Compound, System, Functional, Remark, Zero-point correction to the activation energy of diffusion [eV]
excess chlorine atom in a-WN, mean over cells, DFT (r2SCAN), "not checked against measurements; a most stable site has a host atom moved to another place, and a lower one may have been missed; the glass itself settled at a site, which makes this unsure; leaves out a cell with no converged saddle; a learned potential made the glass", 0.00
an extra N atom in amorphous MoN, mean over cells, DFT (r2SCAN), "not checked against measurements; the glass itself settled at a saddle, which makes this unsure; a most stable site has a host atom moved to another place, and a lower one may have been missed; one hop may have a higher saddle; the chain of hops may not join up in DFT; leaves out a cell with no converged saddle; exchange with the host's own atoms wasn't searched, and may be easier; a learned potential made the glass", -0.01
an extra O atom in amorphous Ta4N5, mean over cells, DFT (r2SCAN), "not checked against measurements; a most stable site has a host atom moved to another place, and a lower one may have been missed; a lower path may have been missed; a learned potential made the glass", 0.00
excess oxygen atom in a-Ta₅₀C₂₅N₂₅, mean over cells, DFT (r2SCAN), "not checked against measurements; a saddle's energy may be too low, if the glass itself settled; a most stable site has a host atom moved to another place, and a lower one may have been missed; a learned potential made the glass", -0.01